Calculated properties

Formula  System  Functional  Remark  Quadrupole coupling C_Q of ¹⁷O [MHz]  Field-gradient asymmetry η
amorphous InGaZnO₄ quenched at 270 K/ps  O atom (bonded to 4 In; to 3 In without the defect; 2.78 Å from the defect) at an O vacancy holding two H (charge 0; as two H on metals; the missing O was bonded to 1 In, 1 Ga and 2 Zn; nearest metals Ga at 1.8 Å, Zn at 2.0 Å, In at 2.2 Å, Zn at 2.3 Å and In at 3.6 Å)  r²SCAN  such values missed their lab check; a learned potential made the glass  3.12  0.46